a-InGaZnO4 model prepared by cooling at 3 K/ps, O atom (bonded to 2 In, 1 Ga and 1 Zn; 3.73 Å from the defect) at an O vacancy (charge 0; the missing O was bonded to 1 In, 1 Ga and 1 Zn; nearest metals In at 1.7 Å, Zn at 2.0 Å, Ga at 2.1 Å, Zn at 2.8 Å and Ga at 3.1 Å) by LAK on r2SCAN geometries (remark: such values missed their lab check; a learned potential made the glass; it may ionize in a larger cell) → electric quadrupole coupling constant C_Q of the O-17 nucleus 2.92 MHz
hydroxylated (001) face of monoclinic-phase HfO2 bearing 7.6 bridging OH groups per square nanometer, C atom (in C6H16HfN2; bonded to 2 H, N and C; one of 2 alike) of the adsorbed product of the step O-H* + O-Hf(NEtMe)3* → (O)2Hf(NEtMe)2* + HNEtMe (earlier: Hf(NEtMe)4 binds at O-H and loses NEtMe as HNEtMe), surface coverage 0.95 nm⁻² by HSE06 ΔSCF on r2SCAN+rVV10 geometries (remark: its lab check passed, but had no case like this; the product may have lower forms) → C 1s XPS peak position on a binding-energy scale zeroed at the adsorbate-free surface's vacuum level and calibrated with one measured line 290.81 eV
scission of surface-bound Co(CH2CHCH2)(CO)2 into surface-bound Co(CO)2 and CH2CHCH2 on the Co/Si termination of CoSi(100) by harmonic transition-state theory on r2SCAN+rVV10//rev-vdW-DF2 (remark: the same calculation in rev-vdW-DF2 missed its lab check on barriers; the slab's lower magnetic state isn't used) → log10 of the forward rate constant in s⁻¹ at 200 °C 5.7, log10 of the forward rate constant in s⁻¹ at 300 °C 7.0, log10 of the forward rate constant in s⁻¹ at 400 °C 8.0, log10 of the reverse rate coefficient in s⁻¹ per surface site at 300 °C, for unit coverages of the reacting species 4.0
the reaction N2H4* → NH2NH* + H* on Mo(110) precovered with 2.3 (Cp) per nm², 1.75 nm² cell by r2SCAN+rVV10//rev-vdW-DF2 (remark: the same calculation in rev-vdW-DF2 missed its lab check on clean surfaces' barriers; the barrier may be too high, as the path starts above the reactants' lowest state) → forward activation barrier from the adsorbed reactant 0.59 eV, ETS − E(separately adsorbed products) 2.17 eV
second intermediate in the aqueous cleavage of the Si-O bond of Si(OSiH3)2F-OSiH3 (a cluster model of SiO2) by H3PO4 with H3O⁺, 3 further explicit waters, etchant at 1 mol/L, its parts already together, associative path; at this point: adduct by B3LYP-D4/C-PCM → Si–O distance to the leaving group 1.893 Å
Ru(0001) (clean surface), reaction HfCp(NMe2)3 → C11H22HfN3* + H* (by C-H scission; HfCp(NMe2)3 = (cyclopentadienyl)tris(dimethylamido)hafnium) at a full inhibitor layer of butanal (bound by butanal → C4H7O* + ½ H2; 3.8 per nm²), 1.57 nm² periodic slab model by r2SCAN+rVV10 (remark: not checked against measurements; an unconfirmed saddle) → transition-state energy relative to the separated reactants 0.41 eV, activation energy from the adsorbed state 1.18 eV, change in transition-state energy due to the inhibitor (inhibited − uninhibited, most favorable site on each) 3.47 eV
wurtzite Al0.75Sc0.25N with O on 12.5% of the anion sites and compensating vacancies on 4.17% of the cation sites, stress-free, one quasi-random Al34Sc12N42O6 cell by LDA → static dielectric constant perpendicular to c at fixed strain 9.06, c-axis static dielectric constant, strain-clamped 12.17
amorphous gallium-zinc oxide (2:1 Ga:Zn), H atom (neighbours Zn at 1.75 Å (which has 3 O), Ga at 1.88 Å (4 O); nearest O at 2.55 and 2.59 Å; H at 1.77 Å) with the most spin in its sphere at an O vacancy holding two H (charge +1; as two H on metals; the missing O was bonded to 2 Ga and 1 Zn; nearest metals Zn at 1.8 Å, Ga at 1.9 Å, Ga at 2.2 Å, Ga at 3.0 Å and Ga at 3.3 Å) by r²SCAN (remark: a learned potential made the glass; the structure isn't a minimum in HSE06; this form is never the stable one in HSE06) → s-orbital spin population in the atom's PAW sphere 0.177 electrons
gas-phase dissociative ionization e⁻ + GeCl3(acac) → GeCl3 + acac⁺ (rearranged) + 2 e⁻, acac: acetylacetonato by ωB97M-V//ωB97X-D3(BJ) (remark: not checked against measurements) → Eth (thermochemical, 0 K) 11.25 eV
tetragonal indium (space group I4/mmm), glide by [100] on the (011) slip plane by LDA on r2SCAN geometries (remark: not checked against measurements) → unstable stacking energy, atoms relaxed only perpendicular to the fault plane 77.4 mJ/m²
V_O + H near the interface of a-Al2O3 on bixbyite In2O3(001), at a depth of 7.3 Å from interface 1 in bixbyite In2O3 by HSE (remark: one site in one model) → net spin polarization N↑ − N↓ in charge state +1 0.00 μB, shortest interatomic distance from the H atom to a bonded neighbour, In, charge state +1 2.009 Å, partial charge of the hydrogen atom from intrinsic atomic orbitals, charge state +1 -0.23 e
silicon-I, N_i, defect charge +1, concentration 1e20 cm⁻³, carrier-phonon scattering not included by PBEsol (partly with r2SCAN force constants) + T-matrix and Boltzmann transport (remark: the same calculation in r2SCAN missed its lab check on dopants that give free carriers; from a small supercell, whose images affect the defect strongly; rough, as an atom is too loosely held to be harmonic) → lattice thermal conductivity at 300 K with defect scattering from force-constant changes only (defect mass neglected) 58.4 W m-1 K-1
the gas-phase dissociative electron attachment e⁻ + BeMe2 → BeMe + CH3⁻ by r2SCAN-D4//ωB97X-D3(BJ) (remark: not checked against measurements) → Eth (thermochemical, 0 K) 3.81 eV
oxygen vacancy (V_O) close to the interface between amorphous HfO2 and amorphous SiO2, 2.7 Å into the amorphous HfO2 from interface 1, total charge 0, reaction: the O vacancy + H2 → 2 H on its cations by HISS + transition-state theory with a kT/h prefactor (remark: one path at one site in one model; an end point may not be fully relaxed; more than one step, with one saddle converged; not checked against measurements) → common logarithm of the forward rate coefficient in s⁻¹, with zero-point correction, at 125 °C 10.8, common logarithm of the forward rate coefficient in s⁻¹, with zero-point correction, at 400 °C 11.9
the aqueous cleavage of the Si-O bond of Si(CH3)(OH)2-OSiH3 (a cluster model of a low-k organosilicate) by water (helped by F⁻), 3 further explicit waters, etchant at 1 mol/L, associative path by PBE0-D3(BJ)/SMD//B3LYP-D4 (remark: this method missed its lab check) → free energy of the pre-reaction complex with respect to the isolated reactants at 25 °C 6.4 kJ mol⁻¹, free energy of the Si–O bond-forming transition state TS1 relative to the isolated reactants at 25 °C 76.8 kJ mol⁻¹, G(adduct intermediate) − G(separated reactants) at 25 °C 72.2 kJ mol⁻¹, Gibbs free energy of TS2 (Si–O bond cleavage with H transfer) relative to the separated reactants at 25 °C 98.9 kJ mol⁻¹, Gibbs free energy of the product complex relative to the separated reactants at 25 °C 15.5 kJ mol⁻¹
ferroelectric lithium niobate, Ru_Li by r2SCAN with HSE06 band edges (remark: less sure for a partly filled d or f shell; an unsure finite-size correction; the host's gap is unsure) → (3+/4+) defect level above the top of the valence band 2.29 eV, (3+/4+) defect level below the bottom of the conduction band 2.74 eV
orthorhombic Au2PbP2 (space group Cmcm), relaxed using the r2SCAN functional, a the shortest axis and b the longest by PBEsol + Boltzmann transport with a constant mean free path (remark: not checked against measurements) → orbital contribution to the transverse MR ratio (3-axis avg., B·λ = 100 T·nm) 1.7 %, orbital contribution to the transverse MR ratio (3-axis avg., B·λ = 1000 T·nm) 39 %, ordinary (orbital) longitudinal magnetoresistance averaged over three axes at a field–mean-free-path product of 100 T nm 0.66 %, ordinary (orbital) longitudinal magnetoresistance averaged over three axes at a field–mean-free-path product of 1000 T nm 12 %
free-standing defect-free h-BN monolayer with one Pt adatom, at 2% biaxial tensile strain, adsorption site, 72-atom periodic sheet by r2SCAN+rVV10 → highest occupied eigenvalue aligned to the electrostatic vacuum potential on the atom's side -5.47 eV, lowest unoccupied eigenvalue aligned to the electrostatic vacuum potential on the atom's side -3.32 eV
bare (100) face of TiN, reaction Ru(chd)(CO)3 → C9H7O3Ru* + H* (by C-H scission, on the surface's metal atoms; Ru(chd)(CO)3 = tricarbonyl(1,3-cyclohexadiene)ruthenium) at a full inhibitor layer of butanethiol (bound by BuSH → C4H9S* + ½ H2; 5.6 per nm²), less one molecule per cell,, 1.78 nm² surface unit cell, gas-phase pressure of 10 Pa by transition-state theory on optB88-vdW//r2SCAN+rVV10 (remark: not checked against measurements; from a constrained structure, not a true saddle; the reference layer relaxed to a lower form; with estimated vibrations) → log10 k_fwd (k_fwd in s⁻¹, adsorbed reactant) at 250 °C -17.5
LuNiGe (space group Pnma), r2SCAN structure, axes b < a < c by PBEsol + Boltzmann transport with a constant mean free path (remark: not checked against measurements) → orbital contribution to the transverse MR ratio (3-axis avg., B·λ = 100 T·nm) 2.2 %, orbital contribution to the transverse MR ratio (3-axis avg., B·λ = 1000 T·nm) 45 %, ordinary (orbital) longitudinal magnetoresistance averaged over three axes at a field–mean-free-path product of 100 T nm 1.4 %, ordinary (orbital) longitudinal magnetoresistance averaged over three axes at a field–mean-free-path product of 1000 T nm 24 %
amorphous Ta2O5 with 4.7 OH per nm², reaction O-H* + HfCp(NMe2)3 → O-Hf(C5H5)(NMe2)2* + HNMe2 (first ligand exchange), 1.27 nm² cell by r2SCAN+rVV10 (remark: not checked against measurements; one patch of a glass that a learned potential made) → E_ads before reaction (negative = bound) -1.54 eV, net energy change from isolated reactants to isolated products -1.81 eV, final-state energy with the by-product desorbed, referenced to the isolated reactants (best site found) -1.98 eV, E(adsorbed products before desorption) − E(separated reactants) -2.80 eV, ΔE for desorption of the volatile product 1.00 eV
dried amorphous SiO2, with strained, exposed Si and 1.4 free OH per nm², Cl atom (bonded to B; one of 3 alike) of intact adsorbed BCl3, coverage 0.69 per nm² by PBEsol ΔSCF on r2SCAN+rVV10 geometries (remark: its lab check passed, but had no case like this; one small patch, and a learned potential made the glass; the surface is metastable, as it has a lower form; at best metastable, as a reacted form is lower) → Cl 2p3/2 XPS peak position on a binding-energy scale zeroed at the adsorbate-free surface's vacuum level and calibrated with one measured line 204.74 eV
adsorbed CNH on Pt(111) by r2SCAN+rVV10//rev-vdW-DF2 (remark: the same calculation in rev-vdW-DF2 missed its lab check) → formation energy relative to CH4(g), NH3(g) and H2(g) 1.76 eV
RhCl(PF3)2* dissociation into RhCl(PF3)* and PF3* on Rh(111) with 5.7 preadsorbed NH per nm², periodic surface cell of 1.57 square nanometres by RPBE//rev-vdW-DF2 (remark: the barrier may be too high, as the path starts above the reactants' lowest state; an earlier saddle may be higher) → forward activation barrier from the adsorbed reactant 0.92 eV, ETS relative to the gas-phase reactant -0.29 eV, change in apparent activation energy relative to the clean surface, both measured from the gas phase 1.11 eV
dimethylaluminium chloride adsorbed on adsorbate-free Nb(110), molecular adsorption, coverage 0.81 nm⁻² by vdW-DF2 (remark: at best metastable, as a reacted form is lower in r2SCAN+rVV10) → shortest Cl(adsorbate)-Nb(surface) bond length 2.58 Å
amorphous gallium-zinc oxide (1:1 Ga:Zn), Ga atom (bonded to 4 O; 2.36 Å from the defect) at an O vacancy (charge +2; the missing O was bonded to 2 Ga and 2 Zn; nearest metals Ga at 1.8 Å, Ga at 2.4 Å, Zn at 2.5 Å, Zn at 2.8 Å and Zn at 2.8 Å) by r²SCAN (remark: not checked against measurements; a learned potential made the glass; includes a lasting rearrangement of the glass; without the cell's charged background, about 0.2 eV higher per unit of positive charge; with the core hole its sign may differ) → initial-state ΔBE(Ga 1s) vs. the Ga mean in the defect-free film 0.48 eV, change in the atom's initial-state Ga 1s binding energy on introducing the defect 0.41 eV
amorphous mixed oxide of indium, gallium and zinc in the atomic proportions 1:3:2, O atom (bonded to 2 Ga and 1 Zn at 1.83 to 1.95 Å), defect-free, melt-quenched sample 3 by r²SCAN (remark: such values missed their lab check; a learned potential made the glass) → electric quadrupole coupling constant C_Q of the O-17 nucleus 5.21 MHz, EFG asymmetry parameter η 0.41
NH3 adsorbed on bare NiSi(010), in the setting Pnma, whose b is the shortest axis, coverage 0.89 per nm², intact by RPBE (remark: the thin slab distorts; the surface is metastable, as it has a lower form) → shortest N(adsorbate)-Si(surface) bond length 2.01 Å
Pt_6 on β-Mo2N-structured tetragonal W2N(001), bare surface, most stable configuration found, no reaction with the surface by GGA-PBEsol (remark: the same calculation in r2SCAN+rVV10 missed its lab check; rests on an intact structure that is metastable against reacting with the surface; the program warned about an electronic state; the surface is metastable, as it has a lower form) → per-atom atomisation energy of the adsorbed cluster into gas-phase atoms, leaving the clean slab 6.78 eV
amorphous Al2O3 surface at a coverage of 7.2 OH per nm², C atom (bonded to 2 H, C and Al; C-C 1.54 Å, C-Al 1.99 Å; one of 2 alike) of intact adsorbed AlEt3, surface coverage 0.90 nm⁻² by PBEsol ΔSCF on r2SCAN+rVV10 geometries (remark: not checked against measurements; one small patch, and a learned potential made the glass; the surface is metastable, as it has a lower form) → C 1s CLS (ref. C bonded to 2 H, C and Al in AlEt3 gas) -1.54 eV
gas-phase reaction WCp2H2 + NH3 → WCp2H(NH2) + H2 by PBE0-D3(BJ) → magnitude of the imaginary frequency at the transition state 551 cm-1, breaking N-H bond length in the transition state 1.652 Å, breaking W-H bond length in the transition state 1.892 Å, R(H-H) at the transition state, bond formation 0.869 Å, transition-state W-N bond length (bond being formed) 2.112 Å
Ru(0001), with a quarter layer of O in hcp hollows (2×2) versus methylated amorphous SiO2 (a model of SiOCH), with 2.8 Si-CH3 and 1.4 OH per nm², initial uptake of tricarbonyl(2,3-dimethylbutadiene)ruthenium with no inhibitor, precursor at 10 Pa by transition-state theory on rev-vdW-DF2//r2SCAN+rVV10 (no better than guessing on published processes) (remark: this method missed its lab check on sticking probabilities; first steps on ideal surfaces, not a film's selectivity; one patch of a glass that a learned potential made; the limits are for a further step that takes 1 s or no time; the slab may have a lower form; this approach missed its lab check on selectivity; uptake on O-covered Ru may be too high; uptake on SiOCH may be too low) → lower limit of log10 of the uptake rate on O-covered Ru over that on SiOCH (250 °C) 12.6, lower limit of log10 of the uptake rate on O-covered Ru over that on SiOCH (350 °C) 11.6, upper limit of log10 of the uptake rate on O-covered Ru over that on SiOCH (250 °C) 15, upper limit of log10 of the uptake rate on O-covered Ru over that on SiOCH (350 °C) 14